Simulation summary

r2SCAN run on hafnium nickel silicide (Hf2Ni12Si7) (space group P-3) finished: lattice constant a = 9.149 Å, lattice constant c = 3.512 Å
r2SCAN run on CdHg4SSe4 (space group Imm2) finished: lattice constant a = 4.342 Å, lattice constant b = 4.343 Å, lattice constant c = 30.43 Å, density = 7.307 g/cm³, mean distance to the nearest neighbour = 2.641 Å, shortest distance between two atoms = 2.586 Å
HSE06 run on Pb3CdTeSe3 (space group P4mm) finished: lattice constant a = 4.396 Å, lattice constant c = 12.12 Å, density = 7.788 g/cm³, mean distance to the nearest neighbour = 2.925 Å, mean distance from Te to its 6 nearest neighbours = 3.114 Å
r2SCAN run on Mo3B2 (space group P4/mbm) finished: lattice constant a = 6.012 Å, lattice constant c = 3.155 Å; vs measured: a = 6.002, c = 3.146 Å (D5a, tetragonal)
r2SCAN run on ordered In0.4Ga0.6N (space group I-4m2), N-site O (site 2 of 3), sublattice concentration 1/25 finished: lattice constant a = 3.312 Å, lattice constant c = 23.73 Å, mean distance from the doped site to its 4 nearest neighbours = 2.123 Å, change in volume per atom = 0.573 %
r2SCAN run on indium aluminum antimonide (In5Al2Sb7) (space group P1) finished: lattice constant a = 6.445 Å, lattice constant b = 7.886 Å, lattice constant c = 10.18 Å
HSE06 run on thortveitite-type yttrium disilicate, Y-site Pd, sublattice concentration 1/6 finished: lattice constant a = 6.756 Å, lattice constant b = 8.903 Å, lattice constant c = 4.711 Å, mean distance from the doped site to its 6 nearest neighbours = 2.127 Å, change in volume per atom = -2.758 %
r2SCAN run on ditantalum silicide (space group I4/mcm), Ta-site Ni, sublattice concentration 1/16 finished: lattice constant a = 6.140 Å, lattice constant c = 5.023 Å, mean distance from the doped site to its 15 nearest neighbours = 2.987 Å, change in volume per atom = -1.421 %